Simulation summary

Crystal, Case, Functional, Remark, Result
reaction Ru(acac)2(CO)2* → Ru(acac)2(CO)* + CO* on Ru(0001) precovered with 5.7 NH per nm², "1.59 nm² cell, acac: acetylacetonate", optB88-vdW//rev-vdW-DF2, the same calculation in rev-vdW-DF2 missed its lab check on clean surfaces' barriers, "activation barrier from the adsorbed reactant 0.09 eV; energy of the transition state less that on the clean surface, both relative to the gas 0.66 eV"
*AlHCl → *AlH + *Cl over Rh(111), -, r2SCAN+rVV10//rev-vdW-DF2, "the same calculation in rev-vdW-DF2 missed its lab check; a bond is so stretched that an adsorbate may be little more than its pieces; the barrier may be far too high, as the path may not begin at the reactant's lowest pose; the slab's lower magnetic state isn't used", activation barrier from the adsorbed reactant 1.03 eV